With DFT-r2SCAN, we obtain for ZrNi6Al (P4/mmm, No. 123) (P = 16 GPa) a volumetric change of -6.785 %. With DFT-r2SCAN, we obtain for Zr2CO (R-3m, No. 166) (P = 4 GPa) a volumetric change of -1.819 %. Calculations on LaHBrI (R3m, No. 160) (P = 2 GPa) with HSE06+D3 yield a volumetric change of -8.466 %. With r²SCAN+D3(BJ), we obtain for 1T-platinum(IV) sulfide (P = 4.5 GPa) a volumetric change of -10.04 %.